First-principles data

Q: What does SevenNet-0 (machine-learned potential) give for CaMnF₆ (space group Fm3̄m)?
A: The longitudinal sound speed in the polycrystalline material is 5.796 km s⁻¹, the speed of sound (shear waves, polycrystal) is 2.818 km s⁻¹ and the θD from elastic constants is 363.4 K.

Q: What does LDA give for PuCo₂ (space group Fd3̄m) (remark: doubtful: the cell is unstable against strain in DFT)?
A: The longitudinal sound speed in the polycrystalline material is 3.991 km s⁻¹, the speed of sound (shear waves, polycrystal) is 1.976 km s⁻¹ and the θD from elastic constants is 280.2 K.

Q: What does r2SCAN give for CrTa₄NbC₆ (space group P2/m)?
A: The longitudinal sound speed in the polycrystalline material is 7.026 km s⁻¹, the speed of sound (shear waves, polycrystal) is 4.215 km s⁻¹ and the θD from elastic constants is 626.1 K.

Q: What does PBEsol give for ScGa₂YN₄ (space group Pmm2)?
A: The longitudinal sound speed in the polycrystalline material is 6.369 km s⁻¹, the speed of sound (shear waves, polycrystal) is 2.882 km s⁻¹ and the θD from elastic constants is 405.5 K.

Q: What does PET-OMat-S (machine-learned potential) give for HfMnRhFe (space group F4̄3m) (remark: doubtful: the cell is unstable against strain in DFT)?
A: The longitudinal sound speed in the polycrystalline material is 4.497 km s⁻¹, the speed of sound (shear waves, polycrystal) is 2.264 km s⁻¹ and the θD from elastic constants is 309.4 K.

Q: What does r2SCAN give for TiTa2Mo (space group Fm-3m)?
A: The longitudinal sound speed in the polycrystalline material is 4.687 km s⁻¹, the speed of sound (shear waves, polycrystal) is 2.164 km s⁻¹ and the θD from elastic constants is 282.1 K.

Task: estimate the PET-OMat-S (machine-learned potential) result for RhCo₇ (space group Fm3̄m).
Answer: longitudinal sound speed in the polycrystalline material 5.499 km s⁻¹, speed of sound (shear waves, polycrystal) 3.084 km s⁻¹ and θD from elastic constants 453.8 K

Task: estimate the SevenNet-0 (machine-learned potential) result for Mn3Se4 (space group Fd-3m) (on the lattice of Ni3Se4).
Answer: longitudinal sound speed in the polycrystalline material 4.064 km s⁻¹, speed of sound (shear waves, polycrystal) 1.990 km s⁻¹ and θD from elastic constants 255.7 K

Task: estimate the MACE-MPA-0 (machine-learned potential) result for Ag₇Cu (space group Fm3̄m).
Answer: longitudinal sound speed in the polycrystalline material 3.557 km s⁻¹, speed of sound (shear waves, polycrystal) 1.688 km s⁻¹ and θD from elastic constants 218.3 K

Task: estimate the optB88-vdW result for BaB6 (space group Pm-3m).
Answer: longitudinal sound speed in the polycrystalline material 8.622 km s⁻¹, speed of sound (shear waves, polycrystal) 5.518 km s⁻¹ and θD from elastic constants 806.5 K
As measured, it has a Debye temperature of 824 K.

Q: What does LDA give for ordered Mg₀.₅Cd₀.₅ (space group P4/mmm)?
A: The longitudinal sound speed in the polycrystalline material is 3.663 km s⁻¹, the speed of sound (shear waves, polycrystal) is 1.601 km s⁻¹ and the θD from elastic constants is 200.8 K.

Task: estimate the PET-OMAD-S (machine-learned potential) result for V₇Cu (space group Im3̄m).
Answer: longitudinal sound speed in the polycrystalline material 5.714 km s⁻¹, speed of sound (shear waves, polycrystal) 2.427 km s⁻¹ and θD from elastic constants 350.0 K